Computed values

* Mn3Zn11 in Immm, orthorhombic, -2% biaxial strain in the (001) plane: MACE-MPA-0 (machine-learned potential) E(ε) − E(0) 5.813 meV per atom, mean biaxial stress (tension positive) -3.252 GPa
* CrGaB2O6 in R-3, +2.25% uniaxial strain along [0001], other dimensions held: rSCAN computed band gap 3.1 eV
* WRhPd6 in P4/mmm, tetragonal: DFT (r2SCAN) cell volume per atom 15 A^3/atom
* HfPtGe in Pnma, orthorhombic, +1% biaxial strain in the (010) plane: hybrid DFT (HSE06) computed band gap 0.0 eV